β-Si3N4(0001) with 6.0 NH2 and 6.0 NH per nm², gain peak (mostly the rock of CH3 bonded to N; the lower in wavenumber of 2 such) in the infrared difference spectrum (after less before, reacting groups only, field normal to the surface, 20 cm-1 line width) of the step N-H* + SiMe2(NMe2)2 → N-SiMe(NMe2)2* + CH4, 1.5 nm² cell; r2SCAN+rVV10 (remark: not checked against measurements; the product may have lower forms); IR intensity gained per cell (single-line equivalent at equal height): 6.6 km/mol
6-atom tungsten cluster on the (110) surface of molybdenum, lowest form found, unreacted with the surface; r2SCAN+rVV10 (remark: this method missed its lab check); Eb/n relative to isolated adatoms (positive = attractive): 0.71 eV; ΔE for detaching one adatom to infinite separation on the surface: 1.36 eV; E_f/atom, referenced to the bulk metal: 1.14 eV; mean adsorption energy per atom relative to free atoms (positive = exothermic): 7.21 eV; E_4 + E_2 − EN (adsorbed clusters, N the total number of atoms): 1.42 eV; E_3 + E_3 − EN (adsorbed clusters, N the total number of atoms): 2.04 eV
Si substituting for Ni at the Σ7 (321)[-111] symmetric tilt grain boundary in CsCl-type NiAl, 1.09 solute atoms per nm²; r²SCAN (remark: not checked against measurements); segregation energy at the most favourable site relative to the corresponding bulk NiAl site, negative if bound: -1.33 eV
p(2×2) asymmetric-dimer reconstruction of clean Si(100), C atom (in C3H10NSi; bonded to 3 H and Si; one of 3 alike) of reacted SiMe3(NHSiMe3) (split into C3H9Si (on Si) and C3H10NSi (on Si)), coverage 0.85 per nm²; r2SCAN+rVV10 (remark: other products may be lower); interatomic distance between bonded C and H atoms: 1.09 Å; interatomic distance between bonded C and Si atoms: 1.87 Å; Δz above the uppermost heavy atom of the adsorbate-free surface: 3.4 Å